Computed values

Calculations on Hf5Sn3O [No. 193] with r2SCAN, from the optical spectrum yield an intraband plasma energy ħω_p of 3.11 eV.

Calculations on Sr2TaNb4O9 [No. 123] with r2SCAN, from the optical spectrum yield an intraband plasma energy ħω_p of 3.03 eV.

With r2SCAN+rVV10, from the optical spectrum, we obtain for NbNi8 [No. 139] an intraband plasma energy ħω_p of 4.19 eV.

With r2SCAN, from the optical spectrum, we obtain for Fe13Co3 [P4/mmm] an intraband plasma energy ħω_p of 5.93 eV.